1. NaHg2O2I (P6_222): r2SCAN+rVV10 bulk modulus 43 GPa
2. RbNa8Hg4 (I4/mmm): r2SCAN+rVV10 net moment 0.00 μB/atom
3. ScHfRh2 (Fm-3m), neutral Hf vacancy (VHf): r²SCAN change of the net moment by a vacancy 0.00 μB
4. (100)-oriented SD-Li2PO2N surface: r2SCAN+rVV10 ionization energy 5.29 eV